First-principles data

## CuO3Y in Pnma, #62
an independent-particle absorption spectrum (r²SCAN+U) results
photovoltaic efficiency limit for an absorber thickness of 100 nm: 12.8 %

## Ba2CuO3 in Immm, #71
an independent-particle absorption spectrum (r²SCAN+U) results
photovoltaic efficiency limit for an absorber thickness of 100 nm: 26.1 %